Computed values

| crystal | symmetry | system | functional | DOS near EF (about ±0.2 eV) [states/eV per atom] |
|---|---|---|---|---|
| Cu₅Si(10-10) | P-62m, No. 189 | 15.2 Å film | r²SCAN | 0.337 |